Simulation summary

Calculations on RuAgF4 (space group P2_1/c) with a test of r2SCAN+rVV10's magnetic order (no splitting calculated) yield a HSE06 mean altermagnetic band splitting of 0.000 eV.